First-principles data

formula	method	conduction-band effective mass [m_e]
cubic perovskite NiAgF<sub>3</sub>	mBJ	0.60